When a neutral indium antisite on the antimony site (InSb) in trigonal InAlNSb (space group No. 156) (cell size N_atoms = 36) is calculated with vdW-DF-C09, the density of states within about 0.4 eV of the Fermi level is 0.223 states/eV per atom.
When a sheet of BiSb3Se3Te3 (space group Cm) (2 layers) is calculated with DFT (r2SCAN) (remark: doubtful), the ionization energy is 5.40 eV.
When rhombohedral RbKSeBr3Cl3 (space group No. 160) is calculated with revPBE+D3, the computed band gap is 2.02 eV.
We ran MACE-MPA-0 (machine-learned potential) on a (10-10)-oriented hexagonal ZrSiC2 surface (space group No. 186) (film 5.7 angstroms in thickness) and found that its surface energy is 0.88 J/m2.
When a two-dimensional structure of orthorhombic SnO (space group No. 62) (layer count 2) is calculated with optB88-vdW, the electron affinity is 3.09 eV. Experiment gives SnO (P4/nmm) an electron affinity of 3.8 eV (printed film about 4 nm thick, UPS).
When a two-dimensional structure of monoclinic In6TeSe2S3 (space group No. 8) (1L nanosheet) is calculated with DFT (LDA) (remark: doubtful: it includes the strain energy of another functional's geometry), the cleavage energy is 0.26 J/m2.
We ran DFT (LDA) on a sheet of CdCl2 (space group R-3m) (3 layers) and found that its electron affinity is 4.93 eV.
We ran MACE-MPA-0+D3(BJ) (machine-learned potential) on Sb4AsTe4Br (space group Cm) and found that its energy of formation is -0.17 eV/atom.
We ran DFT-PBE on sulvanite Cu3VS4 and found that its static permittivity is 7.4.
When a (010)-oriented monoclinic LaYSc2O6 surface (space group No. 8) (film 5.1 angstroms in thickness) is calculated with DFT-PBEsol, the computed band gap is 3.14 eV.
When a two-dimensional structure of trigonal TaPbPCl (space group No. 156) (layer count 3) is calculated with rSCAN (remark: doubtful), the work function is 3.93 eV.
We ran hybrid DFT (HSE06) on the (001) surface of Cd3SSe2 (space group Immm) (11.8 Å film) and found that its computed smallest direct gap is 0.551 eV.
We ran DFT (r2SCAN) on a (010)-oriented orthorhombic Ta2O5 surface (space group No. 59) (film 19.7 angstroms in thickness) (remark: doubtful: it includes the strain energy of another functional's geometry) and found that its surface energy is 0.85 J/m2.
We ran DFT-PBE on MgZnSSe (space group P3m1) and found that its elastic constant C44 is 18.12 GPa.
When a two-dimensional structure of orthorhombic PdS2 (1L nanosheet) is calculated with rVV10, the computed smallest direct gap is 1.604 eV.
When trigonal Al5GaN4P2 (space group No. 157) is calculated with PET-OMat-S (machine-learned potential), the shear modulus (Hill average) is 76.24 GPa, the Young's modulus (Hill average) is 191.4 GPa, the elastic constant C11 is 238.5 GPa, the elastic constant C12 is 82.28 GPa, the elastic constant C13 is 68.21 GPa and the elastic constant C33 is 258.2 GPa.